CuF$_{8}$Mg$_{2}$ (space group C2/m)
functional: DFT (PBEsol)
V/N: 11.0 Å³ per atom

O$_{6}$PbSnTi$_{2}$ (space group Fm$\bar{3}$m), at 8 GPa
functional: r2SCAN meta-GGA
V/N: 11.7 Å³ per atom